Crystal  Case  Method  Remark  Result
a bilayer of GaSe-type Ga2SSe (S-Ga-Ga-Se from the bottom) on GaSe in AbbA BccB stacking  sites lettered from the bottom, anions in capitals, strained to a common lattice  rev-vdW-DF2  not checked against measurements  VB edge position relative to E_vac on the upper side -5.598 eV; vacuum-aligned CBM (top-side vacuum reference) -4.207 eV
a bilayer of GaSe-type Ga2SeTe (Se-Ga-Ga-Te from the bottom) in AbbA BaaB stacking  sites lettered from the bottom, anions in capitals  r2SCAN+rVV10  not checked against measurements  VBM at Γ relative to the vacuum level above -5.033 eV; contribution of layer 1 from the bottom to the valence band maximum 100 %; contribution of layer 2 from the bottom to the valence band maximum 0.00 %; CBM energy at the Γ point referenced to the top-surface vacuum level -3.691 eV; CBM weight on layer 1 from the bottom 18 %; CBM weight on layer 2 from the bottom 82 %
a bilayer of H-MoSeTe (Te-Mo-Se from the bottom) on H-MoSeTe (Se-Mo-Te from the bottom) in AbA BaB stacking  sites lettered from the bottom, anions in capitals  rev-vdW-DF2 with spin-orbit coupling  not checked against measurements  valence-band maximum (VBM) at K vs. vacuum above the slab -5.596 eV; contribution of layer 1 from the bottom to the valence band maximum 50 %; contribution of layer 2 from the bottom to the valence band maximum 50 %; CB edge position (0.58 of the way from the zone centre to K) vs. top vacuum level -4.580 eV; CBM weight on layer 1 from the bottom 50 %; CBM weight on layer 2 from the bottom 50 %
bilayer of BiTeBr (Te-Bi-Br from the bottom) on BiTeBr (Br-Bi-Te from the bottom) in AcB CaB stacking  stacking written from the bottom layer up, anion sites capitalized  r2SCAN+rVV10  not checked against measurements  VBM at Γ relative to the vacuum level above -6.365 eV; contribution of layer 1 from the bottom to the valence band maximum 50 %; contribution of layer 2 from the bottom to the valence band maximum 50 %; CBM energy at the Γ point referenced to the top-surface vacuum level -4.860 eV; CBM weight on layer 1 from the bottom 54 %; CBM weight on layer 2 from the bottom 46 %
a 3-layer stack of α-In2Se3-type Ga2Se3 (fourfold side up) in AcBbA BaCcB CbAaC stacking  sites lettered from the bottom, anions in capitals  r2SCAN+rVV10  not checked against measurements; rough, as the gap is nearly or fully closed  VBM energy at 0.32 of the Γ→M path referenced to the vacuum level above -3.689 eV; contribution of layer 1 from the bottom to the valence band maximum 100 %; contribution of layer 2 from the bottom to the valence band maximum 0.00 %; contribution of layer 3 from the bottom to the valence band maximum 0.00 %; M-valley conduction band edge E_c relative to the vacuum level on the upper side -3.678 eV; CBM weight on layer 1 from the bottom 0.00 %
bilayer of GaSe-type GaInSe2 (Se-Ga-In-Se from the bottom) on ZrSe2 in AbC BccB stacking  bottom-up stacking notation, uppercase anions, strained into a commensurate 1×1 cell  HSE06 on r2SCAN+rVV10 geometries  not checked against measurements  valence band maximum with respect to the top-side vacuum level, at 0.18 of the Γ→K distance -6.497 eV; contribution of layer 1 from the bottom to the valence band maximum 18 %; contribution of layer 2 from the bottom to the valence band maximum 82 %; M-valley conduction band edge E_c relative to the vacuum level on the upper side -5.259 eV; CBM weight on layer 1 from the bottom 99 %; CBM weight on layer 2 from the bottom 1 %